Calculated properties

| compound | symmetry | system | method | result | measured |
|---|---|---|---|---|---|
| CaC2 | I4/mmm | - | r²SCAN | magnetic moment 0.00 μB per atom | - |
| magnesium mercury telluride Mg3HgTe4 | P-43m | - | Meep, on r2SCAN with the gap of HSE06 | efficiency of a flat lens's zone at 532 nm 28.2 % | - |
| Rb2GeP2 | Ibam | - | TASK | calculated excess of the least direct gap over the band gap in TASK 0.32 eV | - |
| AuSi | Cmcm | (310) surface | PBEsol | surface energy 0.73 J/m² | - |
| Li-Mg-In compound Li5MgIn2 | I4/mmm | - | r²SCAN | shear modulus 18 GPa; Young's modulus 45 GPa | - |
| chalcopyrite ZnSiSb2 | - | - | r2SCAN+rVV10 | density 5.16 g/cm³; energy above competing phases 40 meV/atom; cohesive energy 3.02 eV/atom | - |
| calcium gallium sulfide CaGa2S4 | Cccm | - | r²SCAN | bulk modulus 44 GPa | - |
| magnesium manganese telluride MgMnTe2 | I-42d | - | r²SCAN | density 4.25 g/cm³; energy above competing phases 14 meV/atom; cohesive energy 3.19 eV/atom | - |
| LaMg2P2 | P-3m1 | - | r2SCAN, Reuss's bound at 300 K | Reuss bulk modulus at 300 K by r2SCAN 70.0 GPa | - |
| Ca-Zn compound CaZn11 | I4_1/amd | - | r²SCAN | magnetic moment 0.00 μB per atom | - |
| alpha-NaVO3 | - | - | DD-r2SCANH | excess of the least direct gap over the band gap by DD-r2SCANH 0.03 eV | - |
| manganese cobalt silicide Mn3CoSi4 | R3 | - | r²SCAN | redness a* less yellowness b* -3.2 | - |
| yttrium hafnium nitride Y4HfN5 | I4 | - | r2SCAN, with independent particles | film's extinction coefficient k at 365 nm 0.93; film's refractive index n at 365 nm 2.66 | - |
| beryllium telluride BeTe | F-43m | - | a calculation of effective masses (r2SCAN on HSE06+D3's structure, without spin-orbit coupling) | mean hole mass 0.382 mₑ; hole mass in the lightest direction 0.38 mₑ; hole mass in the heaviest direction 0.38 mₑ; density-of-states mass of the holes 1.31 mₑ; holes' distance to the next band at their edge 0.00 eV; holes' least distance to the next band, among the states near their edge 0.00 eV | - |
| Ca5(PO4)3F | P6_3/m | - | r²SCAN | density 3.21 g/cm³; energy above competing phases -40 meV/atom; cohesive energy 5.90 eV/atom | density 3.19 g/cm³ (apatite) |
| titanium tin oxide Ti2SnO6 | P-31m | - | r2SCAN+rVV10 | bulk modulus 227 GPa | - |